Computed values

crystal & case & functional & remark & vertical CTL from q = +1 to q = 0 with respect to the Si0.75Ge0.25 VBM [eV] & ionic relaxation energy in charge state 0 after a vertical transition from charge state +1 [eV] & vertical CTL from q = 0 to q = +1 with respect to the Si0.75Ge0.25 VBM [eV] & ionic relaxation energy in charge state +1 after a vertical transition from charge state 0 [eV] & ΔQ = (Σ mi ΔR_i²)^½ between charge states +1 and 0 [amu^½ Å] \\
\hline
As on Si's site near the interface of SiO2 on Si0.75Ge0.25(001) strained to Si & layer: amorphous SiO2, distance from interface 1: 1.2 Å, bonded atoms: 4 O & HSE06 & one site in one model; includes a wider rearrangement of the stack; this method missed its lab check & 0.66 & 0.33 & -0.05 & 0.37 & 3.9 \\